First-principles data

With SCAN, we obtain for CsHgInCl₆ (P312) an electron effective mass m* of 0.78 mₑ. Calculations on BaCaNH (P63mc) with HLE17 (remark: doubtful) yield an electron effective mass m* of 3.70 mₑ. With EV93, we obtain for C₆H₅ClN₂ (P1̄) (remark: doubtful) an electron effective mass m* of 6.62 mₑ. With DFT (PBEsol), we obtain for TiRuAl₂ (F4̄3m) (+0.75% biaxial strain in the (111) plane) an electron effective mass m* of 0.40 mₑ. Calculations on BeMg₃S₂Se₂ (R3m) (-1.5% biaxial strain in the (10-10) plane) with hybrid DFT (HSE06) yield an electron effective mass m* of 0.26 mₑ. Calculations on Yb₂O₂Te (P3̄m1) (at 3 GPa) with N12-SX yield an electron effective mass m* of 0.38 mₑ. With DFT (r2SCAN), we obtain for Hf3ZrO8 (R-3m) (at 15 GPa) (remark: doubtful: two programs disagree under PBEsol) an electron effective mass m* of 1.10 mₑ. With rVV10, we obtain for C₁₈H₁₂N₄ (P1̄) (at 0.5 GPa) an electron effective mass m* of 1.12 mₑ. With GLLB-SC, we obtain for InGa₃Al₄N₈ (P3m1) an electron effective mass m* of 0.33 mₑ. With DFT (r2SCAN), we obtain for Rb₂Sb₂TeSe₃ (P1) an electron effective mass m* of 0.48 mₑ. Calculations on Ca2HfTiO6 (I4/m) (at 1.5 GPa) with DFT (r2SCAN) (remark: doubtful) yield an electron effective mass m* of 1.06 mₑ. With TASK, we obtain for BeCdSnPbP₄ (I4̄) an electron effective mass m* of 0.20 mₑ.